According to r2SCAN+rVV10, the ligand transfer F* + Sn(acac)2 → acac* + SnF(acac), which hands acac to a top Al atom (originally bonded to 4 F and 2 O) on AlOF (amorphous) (1.39 nm² cell) (remark: not checked against measurements; one site of one small amorphous model; the product has a lower form; the starting site has a lower form) has a ΔE (separated reactants → separated products) of 1.15 eV and a product desorption energy of 0.94 eV.

At the RPBE//rev-vdW-DF2 level, the reaction cyclo[CH(CH(CH3)2)CH2CH2CH(CH3)CH2CH2]* → cyclo[C(CH(CH3)2)CH2CH2CH(CH3)CH2CH2]* + H* on Ru(10-11) (remark: not checked against measurements) shows an energy of reaction with all species adsorbed separately of 0.40 eV.